The (11-20) surface of InAlAs2 in P3m1 (12.4 Å film) was studied in HSE, where its mean nearest-neighbour (NN) spacing equals 2.489 angstrom, its distance between the top and bottom atomic planes of the slab equals 11.14 angstrom and its shortest interatomic distance equals 2.415 angstrom.